DFT results

LAK on r2SCAN geometries run on F-43m AlSb containing 2.7×10²⁰ cm⁻³ of C_Al defects (1.56% of Al sites), periodically repeated neutral impurity, at the pure host's r2SCAN+rVV10 lattice constants, SOC not included (remark: not checked against measurements) finished: change in VBM energy due to doping, with the host atom cores as reference = 0.004 eV, spectral weight retained by the valence band edge = 98 %, fraction of the valence band edge state on carbon = 0.3 %, exchange splitting of the valence band maximum (minority minus majority spin) = 0.007 eV, dopant-induced CB edge shift (host-core reference) = -0.007 eV, band-unfolding weight of the CBM state = 82 %
LAK on r2SCAN geometries run on MgZnO2:Hf (space group Pmc2₁) with Hf substituting 6.25% of Zn, [Hf_Zn] = 1.3×10²¹ cm⁻³, chemically ordered alloy, periodic neutral impurities, r2SCAN lattice of the undoped host, spin-orbit coupling neglected (remark: not checked against measurements) finished: change in VBM energy due to doping, with the host atom cores as reference = -0.060 eV, spectral weight retained by the valence band edge = 81 %, fraction of the valence band edge state on hafnium = 0.1 %